Computed values

4H-SiC, molybdenum interstitial, 4H structure, charge-neutral; GGA-PBEsol (remark: from a small supercell, whose images affect the defect strongly; the force constants are rough); k_stretch(Mo–C) for the 3 nearest C atoms 13.8 eV/Å²; k_stretch(Mo–Si) for the 3 nearest Si atoms 17.3 eV/Å²; bond-stretching force constant k between Mo and its 4th through 6th closest C atoms 6.3 eV/Å²; bond-stretching force constant k between Mo and its 4th through 6th closest Si atoms 4.3 eV/Å²